Simulation summary

Task: estimate the DFT (r2SCAN) result for Y2BeO4 (Pnma).
Answer: D_calc 4.58 g/cm^3, energy relative to competing phases 26 meV per atom and cohesive energy per atom 6.92 eV per atom